DFT results

Q: What does r2SCAN give for Sr3Fe2PbO9 (P-3m1)?
A: The lowest zone-center optical phonon frequency (negative if imaginary) is -60.99 cm-1.

Q: What does HSE06+BSE give for Ba2LaSbO6 (C2/m) (remark: doubtful)?
A: The binding energy Eb of the lowest-energy direct exciton is 0.772 eV and the index of refraction n at a wavelength of 589 nm accounting for electron-hole attraction is 2.027.

Q: What does r2SCAN give for Au2AgGa (I4/mmm) (remark: without LO-TO splitting)?
A: The maximum zone-center phonon frequency (no LO-TO splitting) is 153 cm-1.

Q: What does PET-OMat-S (machine-learned potential) give for V2Sn (I4/mmm) (+1% biaxial strain in the (100) plane)?
A: The mean atomic volume is 16.1 A^3/atom.